Computed values

r²SCAN+rVV10 and r²SCAN gives YGaS3 [Ama2, No. 40] a Froehlich coupling parameter of the electron polaron of 1.53, an electron polaron binding energy of 62 meV, a polaron mass for electrons of 0.98 mₑ, a hole Fröhlich coupling constant of 2.14, a binding energy of the hole polaron of 90 meV and a polaron-renormalised hole mass of 2.4 mₑ.